Simulation summary

| Crystal | Case | Method | Remark | Frequency below which phonons contribute 50% of κL [THz] | Λph at 50% cumulative κph [nm] |
|---|---|---|---|---|---|
| 4H-SiC | antimony on the silicon site, 4H polytype, Si(h) site, q = +1, no phonon-carrier scattering, defect concentration 1×10²⁰ cm⁻³, T = 300 K, RTA | HSE06 (partly with r2SCAN force constants) + T-matrix and Boltzmann transport | the same calculation in r2SCAN missed its lab check on dopants that give free carriers; the defect's scattering is probably a little low; from a small supercell, whose images affect the defect strongly | 2.6 | 1200 |